First-principles data

When Ti2NbN4 [Cmmm] is calculated with PBEsol, the shear modulus is 161 GPa and the Young's modulus is 387 GPa. When dilute-limit Cu incorporation in Zr5CN4 [I4/m, no. 87] is calculated with r²SCAN, the heat of solution of Cu is 1.83 eV, the heat of solution of Cu at saturation is 1.83 eV, the change of volume by one atom of Cu is -1.1 Å³ and the excess of the heat at saturation over that from the element is 0.00 eV. We ran r2SCAN+U on MnVO2 (manganese vanadium oxide) [R-3m, no. 166] and found that its density is 5.45 g/cm³ and its energy above competing phases is 66 meV/atom. When Cu2CdAl3PS5 [P-4, no. 81] is calculated with HSE06, the calculated band gap is 2.60 eV. We ran r²SCAN on CsHf2Zr3N6 [P-3m1] and found that its magnetic moment is 0.00 μB/atom. When Zr2Fe2GeSi (11-22) [P-6, no. 174] is calculated with r²SCAN, the surface energy is 1.91 J/m2. We ran r²SCAN on Zr7C6O2 (0001) [P-3m1, no. 164] and found that its work function is 5.21 eV. We ran r2SCAN+rVV10, averaged at 300 K on MgSnF6 (magnesium tin fluoride) [P-31c, no. 163] and found that its mean hole mass is 12.09 mₑ.